Simulation summary

According to DFT-HSE06, TlOBr (Pmmn, #59) has a calculated E_g of 1.58 eV.